Compound & Symmetry & Functional & Remark & Formation energy [eV per atom] \\
\hline
GeP2O6F2 & P-3 & SevenNet-0+D3(BJ) (machine-learned potential) & - & -2.2 \\
Pt$_5$Ta$_4$ & I4/mmm, no. 139 & GGA-PBEsol & - & -0.5 \\
Cu$_5$Rh & P-3m1, no. 164 & rev-vdW-DF2 & doubtful: it includes the strain energy of another functional's geometry & 0.0 \\
Bi$_2$TiZr$_3$La$_4$Sb$_2$ & C2, no. 5 & r²SCAN & - & -0.8 \\
Ga$_2$Ti$_6$O & Fm-3m, no. 225 & GGA-PBEsol & - & -1.0 \\
L12 Cu$_3$Ag & Pm-3m, no. 221 & optB86b-vdW & - & 0.1 \\
RuCa$_3$O$_6$ & C2/m, no. 12 & GAM & doubtful: it includes the strain energy of another functional's geometry & -1.8 \\
Ga$_2$Cu$_2$Eu & P4/nmm, no. 129 & r²SCAN & - & -0.4 \\
CaNaSb & F-43m, no. 216 & PBEsol+D3 & - & -0.8 \\
ReCrO$_6$ & P4/mmm, no. 123 & r²SCAN & doubtful & -1.5 \\
IrY$_6$O$_{12}$ & R-3, no. 148 & r²SCAN & - & -3.3 \\
PtVHf$_2$ & P4/mmm, no. 123 & BEEF-vdW & - & -0.5 \\